With r²SCAN+SOC, we obtain for the (110) surface of Cs2ThH2S4 (P-1) (9.8 Å film) an IP of 4.77 eV.